alpha-aluminum oxide in R-3c, #167, Zr-Zr pair (Zr_Al–Zr_Al), defect charge of -2 by r2SCAN (remark: such values missed their lab check, which had only other elements) -> initial-state Al 2p binding-energy shift from the perfect crystal (mean over 2 atoms 2.9 Å from the defect's centre) -0.96 eV, initial-state Al 2p binding-energy shift from the perfect crystal (one atom 3.2 Å from the defect's centre) -1.12 eV, initial-state Al 2p binding-energy shift from the perfect crystal (mean over 2 atoms 3.7 Å from the defect's centre) -0.64 eV
aluminum nitride, N-Zr pair (N_i–Zr_Al), defect charge of 0 by r2SCAN (remark: such values missed their lab check, which had only other elements) -> initial-state Al 2p binding-energy shift from the perfect crystal (one atom 5.8 Å from the defect's centre) 0.35 eV